Simulation summary

Calculations on HfTi2N3 (space group #15) with RPBE yield a mean density of states in a window of roughly ±0.4 eV centred on E_F of 0.435 states/eV per atom and an energy relative to the Immm ordering of 1.562 meV atom⁻¹.

With rev-vdW-DF2, we obtain for PbTaCSn (space group #156) a mean density of states in a window of roughly ±0.4 eV centred on E_F of 0.566 states/eV per atom.